Computed values

Within DFT-PBEsol, Y2PbSi (Amm2) is found to have a shear sound speed (polycrystalline) of 2.558 km/s and a θD^el of 291.2 K. Within MACE-MPA-0 (machine-learned potential), Mn3Fe3PdNi (Cmme) is found to have a shear sound speed (polycrystalline) of 2.395 km/s and a θD^el of 343.0 K. GaSb (gallium antimonide) (F-43m) (with the lattice vectors of InSb) was studied in DFT (r2SCAN), where its shear sound speed (polycrystalline) equals 2.298 km/s and its θD^el equals 226.5 K. Measurements on unstrained GaSb (sphalerite, F-43m) find a Debye temperature of 265.5 K (from elastic constants, from elastic moduli, at 0 K). Sc2ZrTiCo4 (P4/mmm) was studied in DFT-PBEsol, where its shear sound speed (polycrystalline) equals 2.983 km/s and its θD^el equals 408.7 K. TaMnAl2 (P4/mmm) was studied in HSEsol (remark: doubtful: it relaxed to a cell whose proportions differ from the given one's by over 8%), where its shear sound speed (polycrystalline) equals 3.127 km/s and its θD^el equals 414.8 K. Nb4Mo2Si3Ge (Imma) was studied in PET-OMat-S (machine-learned potential), where its shear sound speed (polycrystalline) equals 3.721 km/s and its θD^el equals 491.5 K. Lu2SSe2 (C2/m) (C2/m order) was studied in SevenNet-l3i5 (machine-learned potential), where its shear sound speed (polycrystalline) equals 2.001 km/s and its θD^el equals 221.2 K. IrCo2NiGa4 (R-3m) was studied in DFT (r2SCAN), where its shear sound speed (polycrystalline) equals 2.684 km/s and its θD^el equals 385.4 K.